Calculated properties

DFT-PBE gives Pt3Cu5 in P2/m, #10 a mean distance from the Pt site to its 12 nearest neighbours of 2.679 Å.